HSE06+SOC gives hole transport in hexagonal perovskite Ba5Ta4O15 a Seebeck coefficient at 900 K (doping 1e+18 per cm³) of 800 μV/K, a Seebeck coefficient at 900 K (doping 1e+19 per cm³) of 602 μV/K, a Seebeck coefficient at 900 K (doping 1e+20 per cm³) of 405 μV/K and a Seebeck coefficient at 900 K (doping 1e+21 per cm³) of 218 μV/K.
r2SCAN+SOC gives holes in Ca3Ge2As4 [P21/c] (remark: The undoped crystal's own electrons and holes change the coefficient by 10 μV/K or more up to 10¹⁸ per cm³ at 900 K, and the second set's often at heavier doping and lower temperature too. Those values hang on the gap, and on giving electrons and holes the same relaxation time. r2SCAN usually makes a gap too narrow. In the DFT code and without spin-orbit coupling, HSE06 gives these bands a gap of 1.22 eV) a Seebeck coefficient at 900 K (doping 1e+18 per cm³) of 359 μV/K, a Seebeck coefficient at 900 K (doping 1e+19 per cm³) of 386 μV/K, a Seebeck coefficient at 900 K (doping 1e+20 per cm³) of 206 μV/K and a Seebeck coefficient at 900 K (doping 1e+21 per cm³) of 89 μV/K.